Calculated properties

amorphous In-Ga-Zn oxide (In:Ga:Zn = 1:3:6), O atom (bonded to 1 In and 3 Zn; 2.88 Å from the defect) at an O vacancy (charge +2; the missing O was bonded to 1 Ga and 3 Zn; nearest metals Ga at 2.0 Å, Zn at 2.1 Å, Zn at 2.7 Å, Zn at 2.8 Å and Ga at 3.4 Å) | r²SCAN (remark: not checked against measurements; a learned potential made the glass; without the cell's charged background, about 0.2 eV higher per unit of positive charge; with the core hole its sign may differ) | O 1s binding energy shift in the initial-state approximation, relative to the O mean in the pristine film: 0.28 eV | initial-state O 1s core-level binding energy shift relative to the same atom in the defect-free structure: -0.03 eV
amorphous Ga-Zn oxide (Ga:Zn = 1:1), O atom (bonded to 1 Ga and 3 Zn; 3.61 Å from the defect) at interstitial H (charge +1; as a hydroxyl; nearest metals Zn at 2.3 Å, Zn at 2.4 Å, Zn at 2.4 Å, Zn at 2.6 Å and Ga at 3.6 Å) | r²SCAN (remark: not checked against measurements; a learned potential made the glass; without the cell's charged background, about 0.2 eV higher per unit of positive charge; with the core hole its sign may differ) | O 1s binding energy shift in the initial-state approximation, relative to the O mean in the pristine film: 0.15 eV | initial-state O 1s core-level binding energy shift relative to the same atom in the defect-free structure: 0.31 eV